formula & space group & functional & result \\
\hline
KNiNpS3 & Cmcm & DFT-r2SCAN & distance to the next valence band of its spin 0.05 eV \\
RbTlIrF$_{6}$ & P$\bar{3}$1c, no. 163 & DFT-r2SCAN & distance to the next valence band of its spin 0.05 eV \\
Ag$_{3}$Cd$_{2}$Cl$_{8}$ & C2/m, no. 12 & r2SCAN+rVV10 & distance to the next valence band of its spin 0.01 eV \\
AgGeTeO6 & C2/c & DFT-r2SCAN & distance to the next valence band of its spin 0.04 eV \\
Na2PbVCl8 & P2/m & r2SCAN+U+rVV10 & distance to the next valence band of its spin 0.11 eV \\
Sr$_{2}$ZnMnO$_{2}$S$_{2}$ & P3m1, no. 156 & DFT-r2SCAN & distance to the next valence band of its spin 0.11 eV \\
K2LiPuBr6 & P21/c & r2SCAN+rVV10 & distance to the next valence band of its spin 0.00 eV; distance to the valence top of the other spin 1.83 eV \\
Ce3CdAlS7 & P63 & DFT-r2SCAN & distance to the next valence band of its spin 0.00 eV; distance to the valence top of the other spin 1.27 eV \\